Simulation summary

formula; symmetry; theory; remark; result
AgAlZr₆; P4/mmm; EAM (force field); without LO-TO splitting; highest zone-center phonon frequency 213 cm⁻¹
La3Tl2Al; C2/m; r²SCAN; -; "density of states within about 0.4 eV of the Fermi level 0.684 states/eV per atom; highest zone-centre vibration of the computed cell 200.9 cm⁻¹"